| Compound | Symmetry | Case | Theory | Remark | Result |
|---|---|---|---|---|---|
| Zn-doped antipolar orthorhombic Pbca ZrO₂ with 3.12% Zn on the cation sites and 1.56% charge-compensating O vacancies on the O sites | - | epitaxially strained to the (001) plane of the polar phase at -2% biaxial strain, in its own lowest-energy orientation, single Zr₃₁ZnO₆₃ SQS | r2SCAN+rVV10 | not checked against measurements | calculated Eg (counting any defect levels) 4.0 eV |
| CH2 adsorbed on Ir(111) precovered with 1.9 hfac per nm² | - | 1.61 nm² cell, hfac: hexafluoroacetylacetonate | rev-vdW-DF2 | this method missed its lab check on clean surfaces; an adsorbed state may be short-lived; the clean surface's cell may differ in width | change in adsorption energy relative to the clean surface (positive = weaker binding) 0.00 eV |
| TiN(111), with a full layer of NH in the places of the next N | - | B atom (bonded to 3 Cl, and to N of the surface) of intact adsorbed BCl3, coverage 1.08 per nm² | RPBE ΔSCF on r2SCAN+rVV10 geometries | its lab check passed, but had no case like this; an idealized termination | B 1s binding energy (referenced to the Fermi level, calibrated to one measured line) 192.58 eV |
| Cd–S bond cleavage in Cd(OH)(H₂O)₂-SH (a cluster model of CdS) by HF in aqueous solution | - | 3 extra explicit H2O, [etchant] = 1 M, incoming ligand coordinates to the metal first | ωB97M-V/SMD//B3LYP-D4 | this method missed its lab check; the metal has fewer neighbors than in many solids, so may react far more easily than its film; the metal may hold too few waters; ωB97M-V's barriers on metals are below measured ones | gas-phase electronic energy term in the Gibbs free energy barrier ΔG‡ at 25 °C 37.0 kJ/mol; continuum solvation contribution to the Gibbs energy of activation at 25 °C 18.5 kJ/mol; zero-point energy contribution to the Gibbs free energy of activation at 25 °C 3.4 kJ/mol; thermal enthalpy part of the Gibbs energy barrier at 25 °C -6.7 kJ/mol; entropy term (-TΔS) of the free energy barrier at 25 °C 11.8 kJ/mol |
| clean GaP(110) slab | - | reaction InCH3(g) → InCH3* (adsorption of a growth species), A_cell = 1.25 nm² | r2SCAN+rVV10 | not checked against measurements | binding energy of the adsorbate (negative if bound) -2.08 eV |
| a-InGaZnO (In:Ga:Zn = 5:1:6) | - | Zn atom (bonded to 4 O at 1.88 to 2.03 Å), pristine structure from quench run 7 | HSE06 on r2SCAN geometries | such values missed their lab check; a learned potential made the glass; the sign means little, as η is near 1 | C_Q (e²qQ/h) of ⁶⁷Zn 14.3 MHz |
| borophosphosilicate glass (BPSG) with 3 B and 2 P atoms per 14 Si atoms (Si₂₈B₆P₄O₇₅ cell) | - | reaction Si-O + HCl → Si-Cl + H-O of one molecule with one Si-O bond, breaking one 1.61 Å bond, chosen for its low saddle-point energy, between an attacked Si with 4 O ligands and a leaving O linking 2 Si at an angle of 140° | rev-vdW-DF2 on r2SCAN+rVV10 geometries | barely checked against measurements; the glass is a bond-switching model; probably about 0.2 eV too low, to judge by coupled cluster on molecules; the highest of 2 saddles; the attacked bond doesn't fully break | transition-state energy relative to the gas-phase molecule and pristine glass 1.08 eV; activation energy relative to the molecule's lowest-energy state next to the bond 1.01 eV |
| zincite (zinc monoxide) | - | S-for-O substitution complexed with a Zn monovacancy, ground-state structure at each charge state q | HSE | not checked against measurements | defect relaxation volume in charge state +1 at EF = E_VBM 9.5 Å3; relaxation volume for q = +1, EF at the CBM 12.1 Å3; biaxial strain coefficient of the formation energy ((001) plane, tensile strain positive) in charge state +1, Fermi energy at the valence-band maximum -114 meV/%; dE_f/dε for uniaxial stress ∥ [100] (ε > 0 in tension, q = +1, EF = E_VBM, min. over orientations) -56 meV/%; strain coefficient of the formation energy (tension positive) for uniaxial loading along [100] with free lateral relaxation, most positive over orientations, charge +1, Fermi level at EV -1 meV/% |
| 4H-carborundum | - | F-for-C substitution complexed with a Mg-for-Si substitution, ground-state structure at each charge state q | HSE | its two charges lie on unlike sites or axes; not checked against measurements | (+1/-1) defect level above the top of the valence band 1.90 eV; dε(+1/-1)/dP, referenced to the VBM 4 meV/GPa; rate of change with pressure of EC − ET for the (+1/-1) level -2 meV/GPa |
| interstitial Co solute atom in hydrogenated amorphous silicon carbonitride SiCN:H (21% H) | - | q = 0, cell-to-cell mean | r²SCAN | the glass is a bond-switching model; the guest binds to a flaw of the glass in some cells | Bader charge on the cobalt (Co) atom before migration 0.24 e; total magnetic moment in the initial state of migration 1 Bohr magnetons; nearest-neighbor distance of Co in the initial state of migration 1.88 Å; initial-state strain energy of the glass matrix for migration 0.15 eV |
| reconstructed OH-terminated a-SiO₂ surface | - | recoil ejection of Si(OH) from the surface, recoil group: whole Si(OH), direction: outward normal, Si-O bonds to surface: 3, depth of group's Si below highest atom: 1.69 Å, cell: 1.45 nm², temperature: 0 K | HSE06 on r2SCAN geometries | not checked against measurements; a learned potential made the glass | frozen-fragment dissociation energy for loss of neutral Si(OH) 15.56 eV |
| MoP | P-6m2 | La migration by the vacancy mechanism, on Mo's site, paired with a vacancy of Mo | RPBE on r2SCAN geometries | not checked against measurements; a structure wasn't relaxed in its final electronic state; a saddle isn't fully relaxed; an upper bound; activation energies built on it missed their lab check | migration energy in the (001) plane 3.82 eV; Em (3D), upper bound 5.20 eV; energy of the highest solute–vacancy exchange transition state above the lowest-energy solute–vacancy pair 1.17 eV |
| cubic ruthenium monosilicide | Pm3̄m, #221 | Cr-for-Ru substitution | RPBE on r2SCAN geometries | not checked against measurements; may not be converged with the cell's size | Cr impurity formation energy, referenced to bulk Cr and bulk Ru 0.85 eV |
| 2H-MoS2 | P63/mmc | N on S's site next to Re on Mo's site, 2H polytype, at the measured lattice, charge 0, Cs symmetry, atom: the defect's N, with 1 Re and 2 Mo as neighbours | r²SCAN | - | largest principal self-force constant with all other atoms frozen 16.4 eV/Å²; on-site force constant along the intermediate principal axis (all other atoms fixed) 15.2 eV/Å²; minimum principal value of the onsite force-constant tensor Φii (all other atoms clamped) 14.5 eV/Å² |
| cubic calcium difluoride | - | native F interstitial complexed with interstitial H, charge 0, C3v symmetry, local vibrational mode: the 3rd highest of 4 | r²SCAN | - | harmonic vibrational frequency 517 cm⁻¹; harmonic vibrational frequency of the deuterated defect (H → D) 511 cm⁻¹ |
| amorphous Si2N2O with 1.7 NH2, 3.4 OH and 3.4 NH per nm² | - | etch step (*NH)2(*O)Si(OH) + HCl(g) → (*NH)2SiCl(OH) + *OH (HCl breaking the Si-O back bond), at the Si that starts bonded to O at 1.62, O at 1.66, N at 1.70 and N at 1.73 Å, whose 1.66 Å bond breaks, 1.18 nm² cell | HSE06-D3(BJ)//r2SCAN+rVV10 | r2SCAN+rVV10 missed its lab check on barriers; a higher saddle may lie on the way; its edge-sharing tetrahedra may be unusually reactive; one patch of a glass that a learned potential made; one site of one small amorphous model; the saddle covers only a later part of the step; the surface is metastable, as it has a lower form | transition-state energy relative to the separated reactants 1.02 eV |
| bare WC(0001), ending in W | - | ordered monolayer of the carboxylic acid C9H18O2 (R-COOH → RCOO* + ½ H2, R = octyl), grafting density 4.55 molecules/nm², 1 per simulation cell | r2SCAN+rVV10 on rev-vdW-DF2 geometries | not checked against measurements | Φ_bare 5.15 eV |
| amorphous indium gallium oxide with an atomic In:Ga ratio of 2:1 | - | O atom (of a hydroxyl; neighbours In at 2.22 Å (which has 5 O), Ga at 2.22 Å (6 O), In at 2.43 Å (6 O); H at 0.971 Å; 0.97 Å from the defect) at interstitial H (charge +1; as a hydroxyl; nearest metals In at 2.6 Å, Ga at 2.6 Å, In at 2.7 Å, In at 2.8 Å and In at 3.5 Å) | r²SCAN | not checked against measurements; a learned potential made the glass; without the cell's charged background, about 0.2 eV higher per unit of positive charge; with the core hole its sign may differ | initial-state contribution to the O 1s binding energy shift from the average over O atoms in the defect-free film 0.95 eV; defect-induced initial-state shift in the O 1s binding energy of the same atom 1.40 eV |
| Mo(110) without adsorbates | - | one impact of a neutral 50 eV Ar atom, θ = 0° from the surface normal, impact parameter b = 0.87 Å (Mo, top layer) and 0.84 Å (Mo, depth 2.1 Å), T_slab = 0 K, depth = 0 at the topmost host atom, negative above | r2SCAN molecular dynamics | one trajectory, not a mean | Ek(slab) after 24.2 fs 10.09 eV; Ek(slab) after 30.9 fs 18.27 eV; Ek(slab) after 55.4 fs 28.23 eV; Ek(slab) after 66.4 fs 21.44 eV; Ek(slab) after 77 fs 22.07 eV; Ek(slab) after 98 fs 15.69 eV |
| one Hf atom on free-standing monolayer 1H-MoSe2 with a vacancy of one Mo and all its six Se neighbours | - | where it lands, in a periodic sheet of 74 atoms | r2SCAN+rVV10 | - | top filled electronic level, measured from the vacuum level on the side where the atom sits -5.46 eV; LUMO energy referenced to vacuum at the atom-bearing face -5.22 eV |
| BP (F-43m) with O on 3.12% of the P sites (1.3×10²¹ cm⁻³) | - | periodic array of neutral dopants, at the undoped r2SCAN lattice, site symmetry 3m, no spin-orbit coupling | HSE06 on r2SCAN geometries | not checked against measurements | O character of the CBM 1.6 %; Ec(minority spin) − Ec(majority spin) -0.123 eV |
| rhombohedral barium metatitanate | R3m, #160 | Rh-for-Ba substitution | HSE | - | most positive stable charge state 3 e; q_min (lowest stable charge state) -1 e |
| hexagonal hafnium diboride | P6/mmm, #191 | AlB₂ structure, sheared on the (0001) plane in the [11̄00] direction, all other stresses zero | GGA-PBEsol | the same calculation in r2SCAN missed its lab check; in r2SCAN an instability sets in before the peak | ideal shear strength (first maximum of the true stress) 44.8 GPa |
| zb-AlN:Li,P with Li on 16.7% and P on 16.7% of cation sites | - | stress-free, Al₃₂Li₈P₈N₄₈ SQS supercell, one configuration | r2SCAN+rVV10 | not checked against measurements | energy relative to the wurtzite-type (B4) structure -47.5 meV per formula unit |